| formula | symmetry | functional | computed band gap [eV] |
|---|---|---|---|
| triclinic PdSe2Br6 | P-1 | HSE06 | 2.25 |